First-principles data

According to HSE06, MoIr5 [Cmmm] (at 16 GPa) has a mean atomic volume of 13.6 Å^3/atom. According to WC, Ge [P43212] (+3% biaxial strain in the (001) plane) (remark: doubtful: the gap is so narrow that the bands may be crossed or inverted) has a calculated minimum direct energy gap of 0.034 eV. According to GGA-PBEsol, trigonal Cl6NaRbTe [P312, #149] (ε_[1-100] = -2.4%, uniaxial) has a mean atomic volume of 33.0 Å^3/atom. According to GGA-PBEsol, Zn3Zr2TiN6 [C2/m] (remark: doubtful) has a CBM effective mass of 0.80 mₑ. According to HSE06, rhombohedral ordered In0.4Ga0.6P0.6As0.4 [R3m, #160] ((11-20) plane strained biaxially by +1.5%, remaining dimensions unchanged) has a calculated band gap Eg of 0.69 eV. According to MVS, Ca3MgAsSe2Cl [Immm] (remark: doubtful) has a CBM effective mass of 0.42 mₑ. At the LDA level, V4MoC4 [I4/m] shows a N(E) within ~0.2 eV of EF of 0.513 states/eV per atom. According to r2SCAN+rVV10, trigonal As2F2O6Zr [P-3m1, #164] (P = 4 GPa) has a calculated minimum direct energy gap of 4.395 eV. According to rVV10, VPtS3Te [P3m1] (on the lattice of SnPtS3Te) has a minimum optical phonon frequency ω_min at the Γ point (imaginary modes negative) of 15.19 1/cm. At the HISS level, trigonal GaIn2N3 [P3m1, #156] shows a calculated minimum direct energy gap of 1.788 eV. At the GGA-PBEsol level, AgAlO2 [P63/mmc] (+1.12% shear strain between [11-20] and [0001]) shows a strain energy of 0.080 meV/atom and a stress in shear of 0.221 GPa. At the PET-OMAD-S (machine-learned potential) level, orthorhombic CaMg3O4 [Pmmm, #47] shows a bulk modulus K of 139 GPa. At the GGA-PBEsol level, rhombohedral AlAs3Ga4N2 [R3m, #160] (+0.5% equibiaxial strain in (0001)) (remark: without LO-TO splitting) shows a maximum zone-center phonon frequency (no LO-TO splitting) of 678 1/cm. According to rVV10, monoclinic Hf2S2Se6SnZr [C2, #5] has a calculated band gap Eg of 0.00 eV. According to r2SCAN+D3(BJ), ZrVBr6 [P-31m] (at 1.5 GPa) has a cell parameter a of 6.400 Å, a lattice parameter c of 6.260 Å, a density ρ of 4.648 g/cc, a mean nearest-neighbor separation of 2.597 Å, a shortest Zr–neighbor distance in the first coordination shell of 2.626 Å and a longest center-to-vertex distance in the Zr coordination polyhedron of 2.626 Å. According to SG4, Zn5S2Se2Te [R3m] (remark: without LO-TO splitting) has a maximum zone-center phonon frequency (no LO-TO splitting) of 328 1/cm.